Relaxed structures from a DFT study of interstitial Ni in Al2SbAs (P-4m2)

They can include metastable forms and reference structures, such as a clean host or a free molecule. Learned potentials proposed many of the starting structures, and made any amorphous part.

A periodic cell (Al24As12NiSb12, charge +1, atomic moments summing to 0.7 μB), relaxed in r2SCAN+rVV10:
49
Lattice="-4.1789 -8.3578 -5.9181 4.1789 -8.3578 5.9181 -8.3578 4.1789 5.9181" pbc="T T T"
As -6.258 -6.242 -2.967
Ni -4.179 -9.662 -2.02
Al -6.268 -8.333 -1.661
Al -2.092 -8.335 -1.673
Al -2.084 -12.594 -1.586
Al -6.271 -4.182 -1.573
Al -2.066 -4.167 -1.602
Sb -4.185 -12.528 0.005
Sb 0.004 -12.539 0.004
Sb -8.315 -8.36 0.01
Sb -0.057 -8.369 0.001
Sb -8.368 -4.15 0.01
Sb -4.156 -4.154 -0.002
Sb -4.174 -8.356 0.117
Al -0.004 -2.085 1.525
Al 0.007 -14.624 1.588
Al -0.013 -10.457 1.593
Al -0.009 -6.272 1.585
Al -8.333 -6.243 1.557
Al -4.176 -6.181 1.645
Al -8.339 -2.068 1.604
Al -4.201 -2.051 1.56
Al -4.186 -10.493 1.664
As -10.442 -2.062 2.946
As -6.284 -10.458 2.982
As -2.08 -10.467 2.979
As 2.081 -10.45 2.951
As -10.445 -6.33 2.961
As -6.285 -6.267 2.976
As -2.085 -6.295 2.973
As -6.251 -2.082 2.98
As -2.099 -2.149 2.976
Al -6.274 -12.548 4.324
Al -6.267 -8.364 4.33
Al -2.104 -8.381 4.338
Al 2.091 -8.365 4.299
Al -6.301 -4.172 4.326
Al -6.236 0.013 4.324
Al -2.123 -4.227 4.352
Sb -8.364 -12.519 5.906
Sb -4.183 -8.35 5.931
Sb 0.012 -8.324 5.908
Sb -4.225 -4.181 5.935
Sb -8.328 -0.016 5.911
Al -4.187 -6.271 7.521
Al -0.006 -6.258 7.525
Al -4.173 -2.091 7.514
As -2.092 -6.27 8.879
As -6.275 -2.109 8.855
